Calculations on Mo₂SeTe₃ (space group Imm2) with r²SCAN+rVV10 (remark: doubtful) yield a me* of 0.55 m_0.

Calculations on SnCdO₂ (space group I4mm) with PBE+D3(BJ) yield a cell volume per atom of 18.7 A^3/atom.

With optB88-vdW, we obtain for Ir₂NiSi₆ (space group I4/mmm) a cell volume per atom of 15.2 A^3/atom.

Calculations on ZrMoC₂ (space group P4/mmm) (+1.5% isotropic strain within the (001) plane) with DFT (LDA) yield a density of states N(E) averaged over approximately EF ± 0.2 eV of 0.448 states/eV per atom and an average vF of 6.053 10⁵ m/s.

Calculations on Be₃CdS₃Se (space group R3m) (same cell size and shape as Be₃ZnS₃Se) with DFT (PBEsol) yield an average nearest-neighbor distance ⟨dNN⟩ of 2.114 Å and an average Cd-site bond length (4 nearest neighbors) of 2.470 Å.

With SevenNet-0 (machine-learned potential), we obtain for LuSc3Ga2Al2O12 (space group R3) (+2.4% uniaxial strain along [0001], other dimensions held) a lowest optical phonon frequency at Γ (imaginary shown as negative) of 109.8 1/cm.

Calculations on ZrPd4AuZn2 (space group R-3m) with DFT (PBE) yield a unit-cell parameter a of 4.508 Å, a c-axis lattice parameter of 22.10 Å, a theoretical density of 10.82 g/cm³ and an average nearest-neighbor distance ⟨dNN⟩ of 2.717 Å.

With DFT (PBE), we obtain for NaYC2O6 (space group C2) (-0.8% uniaxial strain along [100]) a d_max from Na to its first coordination shell of 2.606 Å and a strain averaged over the two transverse directions of 0.189 %.

In experiments on GaAs (F-43m) at ambient pressure, the band gap is 1.4 eV (300 K). Calculations on zinc-blende GaAs (at 3 gigapascals) with DFT (PBEsol) yield a calculated bandgap energy of 0.67 eV.

With DFT (r2SCAN), we obtain for SnSi₄C (space group P3m1) a cell volume per atom of 18.8 A^3/atom.

With DFT (PBE), we obtain for Mg₃CdF₈ (space group Pm3̄m) (remark: without LO-TO splitting) a highest optical phonon frequency at Γ of 468 1/cm.

Calculations on AlBAs2 (space group Amm2) with DFT (LDA) (remark: doubtful: it includes the strain energy of another functional's geometry) yield an E_form of 0.44 eV atom⁻¹.